{"compound": "Ta(NMe2)5 adsorbed on bare monoclinic HfO2(001)", "system": "coverage 0.95 per nm², intact", "method": "r2SCAN+rVV10", "remark": "partly dissociated, with a bond stretched by over 18%; the clean slab may have lower forms; at best metastable, as a reacted form is lower in r2SCAN+rVV10", "net Bader charge on the adsorbate [e]": 0.14, "vacuum level shift on adsorption [eV]": -1.31}
{"compound": "HNMe2 adsorbed on AlN(10-10), with one OH on each top Al and one H on each top N", "system": "coverage 1.08 per nm², intact", "method": "r2SCAN+rVV10", "remark": "the surface is metastable, as it has a lower form", "net Bader charge on the adsorbate [e]": 0.05, "vacuum level shift on adsorption [eV]": -0.38}
{"compound": "C2 adsorbed at 19.1 Si nm⁻² precoverage on the Ni-terminated δ-Ni2Si(100) surface (axes b<a<c)", "system": "1.05 nm² cell", "method": "rev-vdW-DF2", "remark": "the surface itself rearranges; the layer rearranges into a lower form than its reference; an adsorbed state may be short-lived", "net Bader charge on the adsorbate [e]": -3.32, "work function change on adsorption [eV]": 0.25, "highest harmonic wavenumber of the adsorbate [cm-1]": 1038}
{"compound": "Ru(CH3NC(CH3)NCH2)(Me-amd) adsorbed on Al/Ru-terminated RuAl(110)", "system": "Me-amd: N,N'-dimethylacetamidinate", "method": "rev-vdW-DF2", "net Bader charge on the adsorbate [e]": -1.15, "work function change on adsorption (one adsorbate per 1.77 nm²) [eV]": -1.08, "highest harmonic wavenumber of the adsorbate [cm-1]": 3083}
{"compound": "adsorbed SF6 on fluorinated bixbyite-phase Y2O3(111) with a bridging F density of 3.1 nm⁻²", "system": "coverage 0.52 per nm², intact", "method": "r2SCAN+rVV10", "net Bader charge on the adsorbate [e]": -0.03, "vacuum level shift on adsorption [eV]": -0.24}
{"compound": "Si2Cl6 adsorbed on Si-terminated CoSi2(111) precovered with 2.7 ethylcyclopentadienyl (EtCp) per nm²", "system": "1.49 nm² cell", "method": "rev-vdW-DF2", "net Bader charge on the adsorbate [e]": -0.01, "work function change on adsorption [eV]": 0.05, "highest harmonic wavenumber of the adsorbate [cm-1]": 594}
{"compound": "WF6 adsorbed on the Si-terminated (112) surface of tetragonal WSi2 precovered with Si at 14.5 nm⁻²", "system": "1.24 nm² cell", "method": "rev-vdW-DF2", "remark": "an adsorbed state may be short-lived; the search may have missed a lower arrangement of the layer", "net Bader charge on the adsorbate [e]": -0.35, "work function change on adsorption [eV]": 0.63, "highest harmonic wavenumber of the adsorbate [cm-1]": 688}
{"compound": "TiI on Al(CH3)-covered, Al-terminated Al3Ti(110) (Al(CH3) coverage 5.7 nm⁻²)", "system": "1.4 nm² cell", "method": "rev-vdW-DF2", "remark": "the layer rearranges into a lower form than its reference; the search may have missed a lower arrangement of the layer", "net Bader charge on the adsorbate [e]": 0.24, "work function change on adsorption [eV]": -0.03, "highest harmonic wavenumber of the adsorbate [cm-1]": 221}